At the r2SCAN + a Boltzmann size-effect model level, lithium nickel nitride (Li5Ni3N3) [P-62m] (single-crystalline, (0001) top surface, in-plane current with I ⟂ [11-20], specularity parameter p = 0 at all surfaces) (remark: not checked against measurements; its bulk resistivity comes from a calculation that missed its lab check) shows a ρ(295 K) of a square wire, w = h = 5 nm of 855 μΩ-cm, a ρ(295 K) of a square wire, w = h = 10 nm of 445 μΩ-cm and a ρ(295 K) of a square wire, w = h = 20 nm of 240 μΩ-cm.
At the r2SCAN + a Boltzmann size-effect model level, calcium silver germanide (CaAg2Ge2) [I4/mmm] (orientation-averaged, single crystal, diffuse surface scattering (p = 0)) (remark: not checked against measurements; its bulk resistivity comes from a calculation that missed its lab check) shows a ρ(295 K) of a square wire, w = h = 5 nm of 44.6 μΩ-cm, a ρ(295 K) of a square wire, w = h = 10 nm of 28.2 μΩ-cm, a ρ(295 K) of a square wire, w = h = 20 nm of 19.8 μΩ-cm and a ρ(295 K) of a square wire, w = h = 50 nm of 14.9 μΩ-cm.
At the r2SCAN + a Boltzmann size-effect model level, titanium boride (TiB) [Pnma] (single-crystalline, (110) top surface, in-plane current with I ⟂ [001], specularity parameter p = 0 at all surfaces) (remark: not checked against measurements; its bulk resistivity comes from a calculation that missed its lab check) shows a ρ(295 K) of a square wire, w = h = 5 nm of 57.2 μΩ-cm, a ρ(295 K) of a square wire, w = h = 10 nm of 39.2 μΩ-cm and a ρ(295 K) of a square wire, w = h = 20 nm of 30.4 μΩ-cm.
According to r2SCAN + a Boltzmann size-effect model, LiPt7 intermetallic [Fm-3m] ((110) single crystal, transport along [1-10], fully diffuse surface scattering (p = 0)) (remark: not checked against measurements; its bulk resistivity comes from a calculation that missed its lab check) has a ρ(295 K) of a square wire, w = h = 5 nm of 19.5 μΩ-cm, a ρ(295 K) of a square wire, w = h = 10 nm of 15.6 μΩ-cm and a ρ(295 K) of a square wire, w = h = 20 nm of 13.4 μΩ-cm.
According to r2SCAN + a Boltzmann size-effect model, beta-ZrSi [Cmcm] ((010) top surface, current along [001], single crystal with fully diffuse surfaces) (remark: not checked against measurements; its bulk resistivity comes from a calculation that missed its lab check) has a ρ(295 K) of a square wire, w = h = 5 nm of 45.6 μΩ-cm, a ρ(295 K) of a square wire, w = h = 10 nm of 28.8 μΩ-cm and a ρ(295 K) of a square wire, w = h = 20 nm of 20.0 μΩ-cm.
At the RPBE + a Boltzmann size-effect model level, ruthenium antimonide (RuSb) [Pnma] (orientation-averaged, single crystal, diffuse surface scattering (p = 0)) (remark: not checked against measurements; its bulk resistivity comes from a calculation that missed its lab check) shows a ρ(295 K) of a square wire, w = h = 5 nm of 108 μΩ-cm, a ρ(295 K) of a square wire, w = h = 10 nm of 93.4 μΩ-cm, a ρ(295 K) of a square wire, w = h = 20 nm of 86.7 μΩ-cm and a ρ(295 K) of a square wire, w = h = 50 nm of 82.9 μΩ-cm.
According to r2SCAN + a Boltzmann size-effect model, PdBi intermetallic [P63/mmc] (single-crystalline, (0001) top surface, in-plane current with I ⟂ [11-20], specularity parameter p = 0 at all surfaces) (remark: not checked against measurements; its bulk resistivity comes from a calculation that missed its lab check) has a ρ(295 K) of a square wire, w = h = 5 nm of 31.8 μΩ-cm, a ρ(295 K) of a square wire, w = h = 10 nm of 21.1 μΩ-cm and a ρ(295 K) of a square wire, w = h = 20 nm of 15.6 μΩ-cm.
At the PBEsol + a Boltzmann size-effect model level, CoSn-type NiIn (orientation-averaged, single crystal, diffuse surface scattering (p = 0)) (remark: not checked against measurements; its bulk resistivity comes from a calculation that missed its lab check) shows a ρ(295 K) of a square wire, w = h = 5 nm of 68.1 μΩ-cm, a ρ(295 K) of a square wire, w = h = 10 nm of 42.3 μΩ-cm, a ρ(295 K) of a square wire, w = h = 20 nm of 29.0 μΩ-cm and a ρ(295 K) of a square wire, w = h = 50 nm of 20.7 μΩ-cm.
According to r2SCAN + a Boltzmann size-effect model, titanium indium carbide (Ti2InC) [P63/mmc] (single-crystalline, (0001) top surface, in-plane current with I ⟂ [11-20], specularity parameter p = 0 at all surfaces) (remark: not checked against measurements; its bulk resistivity comes from a calculation that missed its lab check) has a ρ(295 K) of a square wire, w = h = 5 nm of 22.9 μΩ-cm, a ρ(295 K) of a square wire, w = h = 10 nm of 16.2 μΩ-cm and a ρ(295 K) of a square wire, w = h = 20 nm of 12.6 μΩ-cm.
At the r2SCAN + a Boltzmann size-effect model level, AlB2-type TaB2 [P6/mmm] ((0001) top surface, current in that plane and perpendicular to [11-20], single crystal with fully diffuse surfaces) (remark: not checked against measurements; its bulk resistivity comes from a calculation that missed its lab check) shows a ρ(295 K) of a square wire, w = h = 5 nm of 24.1 μΩ-cm, a ρ(295 K) of a square wire, w = h = 10 nm of 17.7 μΩ-cm and a ρ(295 K) of a square wire, w = h = 20 nm of 14.5 μΩ-cm.
At the RPBE + a Boltzmann size-effect model level, L12 NbZn3 (orientation-averaged, single crystal, diffuse surface scattering (p = 0)) (remark: not checked against measurements; its bulk resistivity comes from a calculation that missed its lab check) shows a ρ(295 K) of a square wire, w = h = 5 nm of 42.5 μΩ-cm, a ρ(295 K) of a square wire, w = h = 10 nm of 27.3 μΩ-cm, a ρ(295 K) of a square wire, w = h = 20 nm of 19.6 μΩ-cm and a ρ(295 K) of a square wire, w = h = 50 nm of 15.1 μΩ-cm.
At the r2SCAN + a Boltzmann size-effect model level, η2-CuAl [C2/m] (single-crystalline, (110) top surface, in-plane current with I ⟂ [1-10], specularity parameter p = 0 at all surfaces) (remark: not checked against measurements; its bulk resistivity comes from a calculation that missed its lab check) shows a ρ(295 K) of a square wire, w = h = 5 nm of 22.1 μΩ-cm, a ρ(295 K) of a square wire, w = h = 10 nm of 13.8 μΩ-cm and a ρ(295 K) of a square wire, w = h = 20 nm of 9.40 μΩ-cm.
At the r2SCAN + a Boltzmann size-effect model level, ScCo2Si2 [I4/mmm] ((110) top surface, current in that plane and perpendicular to [1-10], single crystal with fully diffuse surfaces) (remark: not checked against measurements; its bulk resistivity comes from a calculation that missed its lab check) shows a ρ(295 K) of a square wire, w = h = 5 nm of 25.0 μΩ-cm, a ρ(295 K) of a square wire, w = h = 10 nm of 16.8 μΩ-cm and a ρ(295 K) of a square wire, w = h = 20 nm of 12.8 μΩ-cm.
According to r2SCAN + a Boltzmann size-effect model, CaCu5-type YCu5 [P6/mmm] ((11-20) top surface, current in that plane and perpendicular to [0001], single crystal with fully diffuse surfaces) (remark: not checked against measurements; its bulk resistivity comes from a calculation that missed its lab check) has a ρ(295 K) of a square wire, w = h = 5 nm of 40.3 μΩ-cm, a ρ(295 K) of a square wire, w = h = 10 nm of 25.7 μΩ-cm and a ρ(295 K) of a square wire, w = h = 20 nm of 18.4 μΩ-cm.
According to r2SCAN + a Boltzmann size-effect model, Hf2Si [I4/mcm] ((001) top surface, current in that plane and perpendicular to [100], single crystal with fully diffuse surfaces) (remark: not checked against measurements; its bulk resistivity comes from a calculation that missed its lab check) has a ρ(295 K) of a square wire, w = h = 5 nm of 101 μΩ-cm, a ρ(295 K) of a square wire, w = h = 10 nm of 67.5 μΩ-cm and a ρ(295 K) of a square wire, w = h = 20 nm of 50.1 μΩ-cm.
According to r2SCAN + a Boltzmann size-effect model, lithium copper silicide (LiCu2Si) [Fm-3m] ((001) single crystal, transport along [110], fully diffuse surface scattering (p = 0)) (remark: not checked against measurements; its bulk resistivity comes from a calculation that missed its lab check) has a ρ(295 K) of a square wire, w = h = 5 nm of 24.3 μΩ-cm, a ρ(295 K) of a square wire, w = h = 10 nm of 14.8 μΩ-cm and a ρ(295 K) of a square wire, w = h = 20 nm of 9.87 μΩ-cm.
At the PBEsol + a Boltzmann size-effect model level, CrB-type HfAl [Cmcm] (orientation-averaged, single crystal, diffuse surface scattering (p = 0)) (remark: not checked against measurements; its bulk resistivity comes from a calculation that missed its lab check) shows a ρ(295 K) of a square wire, w = h = 5 nm of 70.7 μΩ-cm, a ρ(295 K) of a square wire, w = h = 10 nm of 52.8 μΩ-cm, a ρ(295 K) of a square wire, w = h = 20 nm of 44.1 μΩ-cm and a ρ(295 K) of a square wire, w = h = 50 nm of 39.3 μΩ-cm.
According to r2SCAN + a Boltzmann size-effect model, LiRuGa2 intermetallic [Fm-3m] (orientation-averaged, single crystal, diffuse surface scattering (p = 0)) (remark: not checked against measurements; its bulk resistivity comes from a calculation that missed its lab check) has a ρ(295 K) of a square wire, w = h = 5 nm of 40.1 μΩ-cm, a ρ(295 K) of a square wire, w = h = 10 nm of 31.3 μΩ-cm, a ρ(295 K) of a square wire, w = h = 20 nm of 27.1 μΩ-cm and a ρ(295 K) of a square wire, w = h = 50 nm of 24.7 μΩ-cm.
According to RPBE + a Boltzmann size-effect model, calcium copper germanide (CaCu2Ge2) [I4/mmm] (orientation-averaged, single crystal, diffuse surface scattering (p = 0)) (remark: not checked against measurements; its bulk resistivity comes from a calculation that missed its lab check) has a ρ(295 K) of a square wire, w = h = 5 nm of 38.5 μΩ-cm, a ρ(295 K) of a square wire, w = h = 10 nm of 25.0 μΩ-cm, a ρ(295 K) of a square wire, w = h = 20 nm of 18.2 μΩ-cm and a ρ(295 K) of a square wire, w = h = 50 nm of 14.3 μΩ-cm.
According to r2SCAN + a Boltzmann size-effect model, hexagonal close-packed Pb ((0001) single crystal, transport along [11-20], fully diffuse surface scattering (p = 0)) (remark: not checked against measurements; the phonons aren't converged; the lattice has imaginary phonons at 295 K in one or more functionals) has a ρ(295 K) of a square wire, w = h = 5 nm of 45.6 μΩ-cm, a ρ(295 K) of a square wire, w = h = 10 nm of 36.3 μΩ-cm and a ρ(295 K) of a square wire, w = h = 20 nm of 31.7 μΩ-cm.
At the r2SCAN + a Boltzmann size-effect model level, CaCu4In intermetallic [F-43m] (single-crystalline, (111) top surface, in-plane current with I ⟂ [10-1], specularity parameter p = 0 at all surfaces) (remark: not checked against measurements; its bulk resistivity comes from a calculation that missed its lab check) shows a ρ(295 K) of a square wire, w = h = 5 nm of 41.0 μΩ-cm, a ρ(295 K) of a square wire, w = h = 10 nm of 27.3 μΩ-cm and a ρ(295 K) of a square wire, w = h = 20 nm of 20.5 μΩ-cm.
According to r2SCAN + a Boltzmann size-effect model, C54-TiSi2 ((011) top surface, current along [100], single crystal, fully diffuse surfaces, axes chosen so that a < b < c) (remark: not checked against measurements; its bulk resistivity comes from a calculation that missed its lab check) has a ρ(295 K) of a square wire, w = h = 5 nm of 29.3 μΩ-cm, a ρ(295 K) of a square wire, w = h = 10 nm of 20.1 μΩ-cm and a ρ(295 K) of a square wire, w = h = 20 nm of 15.2 μΩ-cm.
According to r2SCAN + a Boltzmann size-effect model, B2 MgAu (orientation-averaged, single crystal, diffuse surface scattering (p = 0)) (remark: not checked against measurements; its bulk resistivity comes from a calculation that missed its lab check) has a ρ(295 K) of a square wire, w = h = 5 nm of 23.4 μΩ-cm, a ρ(295 K) of a square wire, w = h = 10 nm of 14.5 μΩ-cm, a ρ(295 K) of a square wire, w = h = 20 nm of 9.99 μΩ-cm and a ρ(295 K) of a square wire, w = h = 50 nm of 7.32 μΩ-cm.
According to r2SCAN + SOC + a Boltzmann size-effect model, lutetium nickel germanide (LuNi2Ge2) [I4/mmm] (orientation-averaged, single crystal, diffuse surface scattering (p = 0)) (remark: not checked against measurements; its bulk resistivity comes from a calculation that missed its lab check) has a ρ(295 K) of a square wire, w = h = 5 nm of 49.3 μΩ-cm, a ρ(295 K) of a square wire, w = h = 10 nm of 37.4 μΩ-cm, a ρ(295 K) of a square wire, w = h = 20 nm of 31.4 μΩ-cm and a ρ(295 K) of a square wire, w = h = 50 nm of 27.9 μΩ-cm.
At the r2SCAN + a Boltzmann size-effect model level, Nb2B3 [Cmcm] ((010) top surface, current along [001], single crystal with fully diffuse surfaces) (remark: not checked against measurements; its bulk resistivity comes from a calculation that missed its lab check) shows a ρ(295 K) of a square wire, w = h = 5 nm of 23.6 μΩ-cm, a ρ(295 K) of a square wire, w = h = 10 nm of 16.1 μΩ-cm and a ρ(295 K) of a square wire, w = h = 20 nm of 12.3 μΩ-cm.
According to r2SCAN + a Boltzmann size-effect model, ZrSi2-type LuGe2 ((001) single crystal, transport along [100], fully diffuse surface scattering (p = 0)) (remark: not checked against measurements; its bulk resistivity comes from a calculation that missed its lab check) has a ρ(295 K) of a square wire, w = h = 5 nm of 47.9 μΩ-cm, a ρ(295 K) of a square wire, w = h = 10 nm of 34.2 μΩ-cm and a ρ(295 K) of a square wire, w = h = 20 nm of 27.7 μΩ-cm.
According to r2SCAN + a Boltzmann size-effect model, hafnium cobalt silicide (HfCo2Si2) [I4/mmm] ((110) single crystal, transport along [1-10], fully diffuse surface scattering (p = 0)) (remark: not checked against measurements; its bulk resistivity comes from a calculation that missed its lab check) has a ρ(295 K) of a square wire, w = h = 5 nm of 52.6 μΩ-cm, a ρ(295 K) of a square wire, w = h = 10 nm of 35.5 μΩ-cm and a ρ(295 K) of a square wire, w = h = 20 nm of 26.5 μΩ-cm.
According to r2SCAN + a Boltzmann size-effect model, C15 Al2Sc (orientation-averaged, single crystal, diffuse surface scattering (p = 0)) (remark: not checked against measurements; its bulk resistivity comes from a calculation that missed its lab check) has a ρ(295 K) of a square wire, w = h = 5 nm of 43.5 μΩ-cm, a ρ(295 K) of a square wire, w = h = 10 nm of 29.5 μΩ-cm, a ρ(295 K) of a square wire, w = h = 20 nm of 22.4 μΩ-cm and a ρ(295 K) of a square wire, w = h = 50 nm of 18.3 μΩ-cm.
According to r2SCAN + a Boltzmann size-effect model, CaZn2Al2 intermetallic [I4/mmm] ((111) single crystal, transport along [1-10], fully diffuse surface scattering (p = 0)) (remark: not checked against measurements; its bulk resistivity comes from a calculation that missed its lab check) has a ρ(295 K) of a square wire, w = h = 5 nm of 26.2 μΩ-cm, a ρ(295 K) of a square wire, w = h = 10 nm of 16.9 μΩ-cm and a ρ(295 K) of a square wire, w = h = 20 nm of 12.2 μΩ-cm.
At the r2SCAN + a Boltzmann size-effect model level, Al3Ir [P63/mmc] ((0001) top surface, current along [11-20], single crystal with fully diffuse surfaces) (remark: not checked against measurements; its bulk resistivity comes from a calculation that missed its lab check; the lattice has imaginary phonons at 295 K in one or more functionals) shows a ρ(295 K) of a square wire, w = h = 5 nm of 113 μΩ-cm, a ρ(295 K) of a square wire, w = h = 10 nm of 70.5 μΩ-cm and a ρ(295 K) of a square wire, w = h = 20 nm of 47.3 μΩ-cm.
At the PBEsol + a Boltzmann size-effect model level, L12 ScIr3 [Pm-3m] (averaged over orientations, single crystal with fully diffuse surfaces) (remark: not checked against measurements; its bulk resistivity comes from a calculation that missed its lab check) shows a ρ(295 K) of a square wire, w = h = 5 nm of 31.0 μΩ-cm, a ρ(295 K) of a square wire, w = h = 10 nm of 24.6 μΩ-cm, a ρ(295 K) of a square wire, w = h = 20 nm of 21.4 μΩ-cm and a ρ(295 K) of a square wire, w = h = 50 nm of 19.5 μΩ-cm.
At the RPBE + a Boltzmann size-effect model level, vanadium boride (V2B3) [Cmcm] (orientation-averaged, single crystal, diffuse surface scattering (p = 0)) (remark: not checked against measurements; its bulk resistivity comes from a calculation that missed its lab check) shows a ρ(295 K) of a square wire, w = h = 5 nm of 35.4 μΩ-cm, a ρ(295 K) of a square wire, w = h = 10 nm of 24.4 μΩ-cm, a ρ(295 K) of a square wire, w = h = 20 nm of 18.8 μΩ-cm and a ρ(295 K) of a square wire, w = h = 50 nm of 15.7 μΩ-cm.